a free-standing (011) film of 4 cation layers cut from polar orthorhombic (Pca21) Hf0.5Zr0.5O2, polar axis c, Hf and Zr in alternate planes, with 1 × (OH⁻ added on the positive face and H⁺ added on the negative face) per 37 Å² cell by r2SCAN+rVV10 (remark: not checked against measurements; sensitive to the arrangement of H) => vacuum level difference between the polar faces (positive minus negative) 1.13 eV, ΔIP vs. bare film (bulk VBM reference, mean of both surfaces) 0.20 eV
unsupported 8-cation-layer (011) slab cleaved from ferroelectric o-HfO₂ (Pca21), bulk P along [001], HCl surface density of 1 per 37 Å² on each of the two faces by LDA on r2SCAN+rVV10 geometries (remark: not checked against measurements; it may have no barrier to the lower form; sensitive to the arrangement of H; only metastable) => vacuum level difference between the polar faces (positive minus negative) -2.10 eV
unsupported 6-cation-layer (101) slab cleaved from ferroelectric o-ZrO₂ (Pca21), uncapped clean surfaces, c-axis polar by r2SCAN+rVV10 (remark: not checked against measurements; it may have no barrier to the lower form; only metastable) => vacuum level difference between the polar faces (positive minus negative) -1.48 eV